compound & system & method & remark & result \\
\hline
single Sr atom on freestanding pristine monolayer 1T-PtS$_{2}$ & at the saddle point for penetration through the sheet & r²SCAN+rVV10 & - & distance from the sheet's mid-plane 1.26 Å; Bader charge of Sr 1.47 e; Hirshfeld moment of Sr 0.03 μB; net spin moment 2 μB; shortest Sr-S distance 2.60 Å; shortest Sr-Pt distance 2.73 Å \\
gas-phase dissociative electron attachment e⁻ + SiF2(NHMe) → SiF2 + NHMe⁻ & - & B2GP-PLYP-D3(BJ)//ωB97X-D3(BJ) & not checked against measurements & thermochemical threshold energy at 0 K 1.97 eV \\
Zn-substituted Pbca Hf$_{0.5}$Zr$_{0.5}$O$_{2}$ (antipolar orthorhombic), Zn/(all cations) = 9.38%, compensating O vacancy site fraction = 4.69% & 0 GPa, Zr$_{15}$Hf$_{14}$Zn$_{3}$O$_{61}$ quasirandom supercell, single configuration & DFT-PBEsol & not checked against measurements & shortest edge of the pseudocubic cell 5.035 Å; middle edge of the pseudocubic cell 5.100 Å; longest edge of the pseudocubic cell 5.168 Å \\
Ruddlesden-Popper-type Sr$_{5}$Ti$_{4}$O$_{13}$ & film with +0.5% equibiaxial strain in the (001) plane, C2/c symmetry, Ruddlesden-Popper prototype cell axes, a ≤ b & DFT (LDA) & not checked against measurements; functionals disagree on whether it's polar & ionic polarization from formal charges 0.0 μC/cm² \\